Calculations on trigonal SrMg2As2(0001) deposited on orthorhombic BaZnOS(001) with r²SCAN+rVV10 yield a separation work of 0.516 J m-2, a shortest nearest-neighbour distance across the interface of 2.40 Å and an interface dipole potential of -0.413 eV.
With r²SCAN+rVV10, we obtain for cubic TaN(100) deposited on hexagonal CdS(11-20) a shortest nearest-neighbour distance across the interface of 2.56 Å and an interface dipole potential of -1.52 eV.
Calculations on Pca21 ZrO2(210) on C2/c LaNbO4(010) with r²SCAN+rVV10 with HSE06 band edges yield a band offset VBM(ZrO2) − VBM(LaNbO4) of 0.417 eV and a band offset CBM(ZrO2) − CBM(LaNbO4) of 0.657 eV.
Calculations on TaNbO2N2 (P21, No. 4) with r2SCAN meta-GGA yield a volume per atom of 10.7 Å³/atom.
Calculations on Co(0001) on La2SiO5(−101) (X1 oxyorthosilicate structure) with r²SCAN+rVV10 with HSE06 band edges yield an n-SBH of 2.63 eV.
With HSE06 + SOC, we obtain for the InP/Hg0.25Cd0.1875Mg0.5625S interface (substrate: InP(110)) a band offset VBM(InP) − VBM(Hg0.25Cd0.1875Mg0.5625S) of 1.13 eV, a theoretical band gap E_g of InP of 1.38 eV and a theoretical band gap E_g of Hg0.25Cd0.1875Mg0.5625S of 2.39 eV.
With r²SCAN+rVV10 with HSE06 band edges, we obtain for tetragonal RuO2(101) deposited on rhombohedral LiRhO2(0001) (remark: this method failed a lab check: a barrier's change between two metals on one substrate) an n-SBH of 2.26 eV and a p-SBH of 1.12 eV.
With r2SCAN meta-GGA, we obtain for a NiGa/ZnSe(001) stack a specific interfacial energy of 0.964 J m-2.
With r²SCAN+rVV10, we obtain for orthorhombic AuSn4(110) deposited on orthorhombic TlI(001) a shortest nearest-neighbour distance across the interface of 3.01 Å and an interface dipole potential of 0.0714 eV.
With r²SCAN+rVV10, we obtain for monoclinic Te2O5(001) deposited on orthorhombic Ca2Ga2O5(010) a separation work of 1.35 J m-2, a shortest nearest-neighbour distance across the interface of 1.91 Å and an interface dipole potential of 0.174 eV.
With r²SCAN+rVV10 with HSE06 band edges, we obtain for the orthorhombic CaCl2(100)/tetragonal SnO2(110) interface a band offset VBM(CaCl2) − VBM(SnO2) of 0.0807 eV and a band offset CBM(CaCl2) − CBM(SnO2) of 4.27 eV.
With r2SCAN meta-GGA, we obtain for Zr3SiC (Cmcm, No. 63) a bulk modulus of 156 GPa.
Calculations on InAl3Sb4 (P-43m, No. 215) with r²SCAN+rVV10 yield a net spin moment of 0.00 Bohr magnetons per atom.
Calculations on cubic Ca(110) deposited on orthorhombic Mg2PN3(100) with r²SCAN+rVV10 with HSE06 band edges (remark: this method failed a lab check: a barrier's change between two metals on one substrate) yield an n-SBH of 2.60 eV and a p-SBH of 2.55 eV.
Calculations on cubic Al(111) deposited on rhombohedral MgPSe3(0001) with r²SCAN+rVV10 yield a shortest nearest-neighbour distance across the interface of 2.42 Å and an interface dipole potential of -0.862 eV.
With r²SCAN+rVV10, we obtain for cubic MgS(100) deposited on cubic Ge(100) a separation work of 0.479 J m-2, a shortest nearest-neighbour distance across the interface of 2.50 Å and an interface dipole potential of -1.48 eV.
With r²SCAN+rVV10 with HSE06 band edges, we obtain for cubic Ag(111) deposited on rhombohedral MoS2(0001) (remark: this method failed a lab check: a barrier's change between two metals on one substrate) an n-SBH of 0.373 eV and a p-SBH of 1.04 eV.
With HSE06 with r²SCAN's spin-orbit shift, we obtain for BiOCl/In2Se3-down bilayer a theoretical band gap E_g of In2Se3-down of 1.50 eV and a theoretical band gap E_g of BiOCl of 3.51 eV.
Calculations on the orthorhombic GaO2H(100)/trigonal SiO2(01-11) interface with r²SCAN+rVV10 with HSE06 band edges yield a band offset VBM(GaO2H) − VBM(SiO2) of 0.336 eV and a band offset CBM(GaO2H) − CBM(SiO2) of -2.00 eV.
Calculations on orthorhombic Ca2Si(001) deposited on rhombohedral Al2O3(01-12) with r²SCAN+rVV10 yield a separation work of 1.14 J m-2, a shortest nearest-neighbour distance across the interface of 2.33 Å and an interface dipole potential of -0.381 eV.
With r²SCAN+rVV10, we obtain for the LaAlO3(10−14) (rhombohedral perovskite type)–Pd(111) interface an interfacial spacing d of 1.90 Å.
With r²SCAN+rVV10 with HSE06 band edges, we obtain for WSi2N4/ZrNBr bilayer a band offset CBM(WSi2N4) − CBM(ZrNBr) of 1.49 eV.
With r²SCAN+rVV10, we obtain for Fd-3m LaRu2(111) on P-4m2 HgCdTe2(001) [zincblende (100)] (remark: this method failed a lab check: work of separation) a separation work of 1.88 J m-2.
With r²SCAN+rVV10, we obtain for the SrO(001) (rock salt type)–Li(110) interface an interfacial spacing d of 2.50 Å.
Calculations on Pd(001) on NaCl(001) (rock salt structure) with r²SCAN+rVV10 yield an interfacial spacing d of 2.64 Å.
Calculations on the cubic ZnGa2O4(110)/cubic InP(110) interface with r²SCAN+rVV10 with HSE06 band edges yield a band offset VBM(ZnGa2O4) − VBM(InP) of -2.44 eV and a band offset CBM(ZnGa2O4) − CBM(InP) of 0.602 eV.
Calculations on the KBr(110) (rock salt type)–Au(001) interface with r²SCAN+rVV10 with HSE06 band edges yield an n-SBH of 2.85 eV.
With r²SCAN+rVV10, we obtain for cubic Al(111) deposited on trigonal BaMg2Sb2(0001) a shortest nearest-neighbour distance across the interface of 2.77 Å and an interface dipole potential of 0.700 eV.
Calculations on Fm-3m LaS(100) on P213 ZrOS(100) with r²SCAN+rVV10 with HSE06 band edges (remark: this method failed a lab check: a barrier's change between two metals on one substrate) yield an n-SBH of 0.648 eV and a p-SBH of 2.83 eV.
Calculations on hexagonal C(0001) deposited on tetragonal Sr4P2O(001), lattice match 3 with r²SCAN+rVV10 with HSE06 band edges (remark: this method failed a lab check: a barrier's change between two metals on one substrate) yield an n-SBH of 1.36 eV and a p-SBH of 0.544 eV.
With r²SCAN+rVV10 with HSE06 band edges, we obtain for F-43m GaP(100) on R-3 La4Ti3O12(10-14) a band offset VBM(GaP) − VBM(La4Ti3O12) of 2.38 eV and a band offset CBM(GaP) − CBM(La4Ti3O12) of 0.0997 eV.
With r2SCAN meta-GGA, we obtain for a LaSi/GaSb(110) stack a specific interfacial energy of -0.893 J m-2.